gaseous FeI2, name: iron diiodide
functional: binary-encounter-Bethe (BEB) theory on Hartree-Fock orbitals with an ωB97M-V threshold
remark: not checked against measurements; its ionization threshold is unsure; Hartree-Fock's electronic state may differ from DFT's
electron-impact total ionization cross section (TICS) at 70 eV: 13.2 Å²
electron-impact total ionization cross section (TICS) at 100 eV: 12.2 Å²
electron-impact total ionization cross section (TICS) at 200 eV: 9.14 Å²
electron-impact total ionization cross section (TICS) at 500 eV: 5.24 Å²
electron-impact total ionization cross section (TICS) at 1000 eV: 3.17 Å²

gaseous SnEtCl, name: chloro(ethyl)tin
functional: binary-encounter-Bethe (BEB) theory on Hartree-Fock orbitals with an ωB97M-V threshold
remark: not checked against measurements
electron-impact total ionization cross section (TICS) at 70 eV: 13.1 Å²
electron-impact total ionization cross section (TICS) at 100 eV: 12.3 Å²
electron-impact total ionization cross section (TICS) at 200 eV: 9.33 Å²
electron-impact total ionization cross section (TICS) at 500 eV: 5.27 Å²
electron-impact total ionization cross section (TICS) at 1000 eV: 3.15 Å²

gaseous NiCl2(SMe2), name: dichloro(dimethyl sulfide)nickel
functional: binary-encounter-Bethe (BEB) theory on Hartree-Fock orbitals with an ωB97M-V threshold
remark: not checked against measurements; its ionization threshold is unsure; Hartree-Fock's electronic state may differ from DFT's
electron-impact total ionization cross section (TICS) at 70 eV: 17.4 Å²
electron-impact total ionization cross section (TICS) at 100 eV: 17.0 Å²
electron-impact total ionization cross section (TICS) at 200 eV: 13.6 Å²
electron-impact total ionization cross section (TICS) at 500 eV: 8.20 Å²
electron-impact total ionization cross section (TICS) at 1000 eV: 5.04 Å²

gaseous RuF(NH2), name: amidofluororuthenium
functional: binary-encounter-Bethe (BEB) theory on Hartree-Fock orbitals with an ωB97M-V threshold
remark: not checked against measurements; its ionization threshold is unsure; Hartree-Fock's electronic state may differ from DFT's
electron-impact total ionization cross section (TICS) at 70 eV: 8.06 Å²
electron-impact total ionization cross section (TICS) at 100 eV: 8.19 Å²
electron-impact total ionization cross section (TICS) at 200 eV: 7.01 Å²
electron-impact total ionization cross section (TICS) at 500 eV: 4.39 Å²
electron-impact total ionization cross section (TICS) at 1000 eV: 2.74 Å²

gaseous InMe2Cl, name: chlorodimethylindium
functional: binary-encounter-Bethe (BEB) theory on Hartree-Fock orbitals with an ωB97M-V threshold
remark: not checked against measurements
electron-impact total ionization cross section (TICS) at 70 eV: 13.1 Å²
electron-impact total ionization cross section (TICS) at 100 eV: 12.7 Å²
electron-impact total ionization cross section (TICS) at 200 eV: 10.1 Å²
electron-impact total ionization cross section (TICS) at 500 eV: 6.05 Å²
electron-impact total ionization cross section (TICS) at 1000 eV: 3.70 Å²

gaseous Ru(CO)4(N2), name: tetracarbonyl(dinitrogen)ruthenium
functional: binary-encounter-Bethe (BEB) theory on Hartree-Fock orbitals with an ωB97M-V threshold
remark: not checked against measurements; Hartree-Fock's electronic state may differ from DFT's
electron-impact total ionization cross section (TICS) at 70 eV: 17.1 Å²
electron-impact total ionization cross section (TICS) at 100 eV: 17.6 Å²
electron-impact total ionization cross section (TICS) at 200 eV: 15.1 Å²
electron-impact total ionization cross section (TICS) at 500 eV: 9.47 Å²
electron-impact total ionization cross section (TICS) at 1000 eV: 5.90 Å²

gaseous Mo(CO)3(PF3), name: tricarbonyl(trifluorophosphine)molybdenum
functional: binary-encounter-Bethe (BEB) theory on Hartree-Fock orbitals with an ωB97M-V threshold
remark: not checked against measurements; Hartree-Fock's electronic state may differ from DFT's
electron-impact total ionization cross section (TICS) at 70 eV: 17.6 Å²
electron-impact total ionization cross section (TICS) at 100 eV: 18.1 Å²
electron-impact total ionization cross section (TICS) at 200 eV: 15.6 Å²
electron-impact total ionization cross section (TICS) at 500 eV: 9.82 Å²
electron-impact total ionization cross section (TICS) at 1000 eV: 6.14 Å²

gaseous MoO2Cl(NMe2), name: chloro(dimethylamido)dioxomolybdenum
functional: binary-encounter-Bethe (BEB) theory on Hartree-Fock orbitals with an ωB97M-V threshold
remark: not checked against measurements; Hartree-Fock's electronic state may differ from DFT's
electron-impact total ionization cross section (TICS) at 70 eV: 15.7 Å²
electron-impact total ionization cross section (TICS) at 100 eV: 15.8 Å²
electron-impact total ionization cross section (TICS) at 200 eV: 13.1 Å²
electron-impact total ionization cross section (TICS) at 500 eV: 7.98 Å²
electron-impact total ionization cross section (TICS) at 1000 eV: 4.91 Å²

gaseous SbHMe2, name: hydridodimethylantimony
functional: binary-encounter-Bethe (BEB) theory on Hartree-Fock orbitals with an ωB97M-V threshold
remark: not checked against measurements
electron-impact total ionization cross section (TICS) at 70 eV: 11.1 Å²
electron-impact total ionization cross section (TICS) at 100 eV: 10.4 Å²
electron-impact total ionization cross section (TICS) at 200 eV: 7.84 Å²
electron-impact total ionization cross section (TICS) at 500 eV: 4.42 Å²
electron-impact total ionization cross section (TICS) at 1000 eV: 2.63 Å²

gaseous OMCTS, name: octamethylcyclotetrasiloxane
functional: binary-encounter-Bethe (BEB) theory on Hartree-Fock orbitals with an ωB97M-V threshold
remark: not checked against measurements
electron-impact total ionization cross section (TICS) at 70 eV: 38.2 Å²
electron-impact total ionization cross section (TICS) at 100 eV: 37.7 Å²
electron-impact total ionization cross section (TICS) at 200 eV: 30.3 Å²
electron-impact total ionization cross section (TICS) at 500 eV: 17.9 Å²
electron-impact total ionization cross section (TICS) at 1000 eV: 10.9 Å²

gaseous Mg(NH2)(OtBu), name: amido(tert-butoxo)magnesium
functional: binary-encounter-Bethe (BEB) theory on Hartree-Fock orbitals with an ωB97M-V threshold
remark: not checked against measurements
electron-impact total ionization cross section (TICS) at 70 eV: 17.4 Å²
electron-impact total ionization cross section (TICS) at 100 eV: 17.0 Å²
electron-impact total ionization cross section (TICS) at 200 eV: 13.5 Å²
electron-impact total ionization cross section (TICS) at 500 eV: 7.97 Å²
electron-impact total ionization cross section (TICS) at 1000 eV: 4.83 Å²

gaseous TeEtCl, name: chloro(ethyl)tellurium
functional: binary-encounter-Bethe (BEB) theory on Hartree-Fock orbitals with an ωB97M-V threshold
remark: not checked against measurements
electron-impact total ionization cross section (TICS) at 70 eV: 13.7 Å²
electron-impact total ionization cross section (TICS) at 100 eV: 12.9 Å²
electron-impact total ionization cross section (TICS) at 200 eV: 9.78 Å²
electron-impact total ionization cross section (TICS) at 500 eV: 5.54 Å²
electron-impact total ionization cross section (TICS) at 1000 eV: 3.31 Å²